hybrid DFT (HSE06) predicts that RuWTaTi (space group P4mm) has a density of states within about 0.2 eV of the Fermi level of 0.405 states/eV per atom and a mean Fermi velocity of 5.989 10⁵ m/s.
LAK gives Ti4GeC2P (space group P-6m2) (in the Hf4GeC2P lattice) (remark: doubtful: the average over energy may be far from the value at the Fermi level itself, and can even change the other way) a density of states within about 0.2 eV of the Fermi level of 0.412 states/eV per atom.
hybrid DFT (HSE06) predicts that La3CoSn (space group Pm-3m) has a density of states within about 0.2 eV of the Fermi level of 0.588 states/eV per atom.
hybrid DFT (HSE06) predicts that CoMoNb2 (space group P4/mmm) (uniaxial [001] strain of +3.6%, laterally clamped) has a density of states within about 0.2 eV of the Fermi level of 0.546 states/eV per atom, a spin polarisation near the Fermi level of 49.14 %, a largest spin moment on one atom of 1.929 μB, an energy relative to the unstrained cell of 20.05 meV/atom and a uniaxial stress, positive in tension of 10.66 GPa.
hybrid DFT (HSE06) gives Mo6Ta2TiZr (space group Amm2) ((001)-plane biaxial strain: -1%) a density of states within about 0.2 eV of the Fermi level of 0.672 states/eV per atom.
HISS+SOC predicts that ScRuCoP2 (space group I-4m2) has a density of states within about 0.2 eV of the Fermi level of 0.252 states/eV per atom.
MS2 gives TiGe (space group Immm) a density of states within about 0.2 eV of the Fermi level of 0.793 states/eV per atom.
DFT-LDA predicts that SnTe2 (tin ditelluride) (space group P-3m1) has a density of states within about 0.2 eV of the Fermi level of 0.531 states/eV per atom and a mean Fermi velocity of 9.588 10⁵ m/s.
hybrid DFT (HSE06) predicts that Ni2InSn (space group Cmcm) has a density of states within about 0.2 eV of the Fermi level of 0.211 states/eV per atom.
SCAN+rVV10 gives InPt2Y2 (space group Immm) a density of states within about 0.2 eV of the Fermi level of 0.505 states/eV per atom.
PBEsol+U gives Cu3SrO4 (space group Cmmm) (-1.5% [010] uniaxial strain) a density of states within about 0.2 eV of the Fermi level of 0.237 states/eV per atom, a spin polarisation near the Fermi level of -41.94 % and a largest spin moment on one atom of 0.545 μB.
DFT (PBEsol) gives Al3CuNiRh (space group P4mm) a density of states within about 0.2 eV of the Fermi level of 0.303 states/eV per atom, a shear modulus (Hill average) of 82.57 GPa, a Young's modulus (Hill average) of 213.0 GPa, an elastic constant C11 of 234.4 GPa, an elastic constant C12 of 147.4 GPa and an elastic constant C13 of 128.0 GPa.
PBEsol+SOC gives BaCaMg (space group I4mm) (on the lattice of BaCaZn) a density of states within about 0.2 eV of the Fermi level of 1.095 states/eV per atom and a mean Fermi velocity of 3.160 10⁵ m/s.
r²SCAN+rVV10 gives AlZnMg6 (space group Amm2) a density of states within about 0.2 eV of the Fermi level of 0.343 states/eV per atom.
DFT (r2SCAN) predicts that Cu3AgRh2 (space group P4/mmm) has a density of states within about 0.2 eV of the Fermi level of 0.809 states/eV per atom, a spin polarisation near the Fermi level of -45.02 %, a largest spin moment on one atom of 0.702 μB, a Drude plasma energy (mean over directions) of 6.033 eV, a Drude plasma energy (in the basal plane) of 6.275 eV and a Drude plasma energy (along c) of 5.516 eV.
r²SCAN+D3(BJ) predicts that AlCu2Ba (space group R-3m) (+0.75% [0001] uniaxial strain) has a density of states within about 0.2 eV of the Fermi level of 0.475 states/eV per atom and a mean Fermi velocity of 6.094 10⁵ m/s.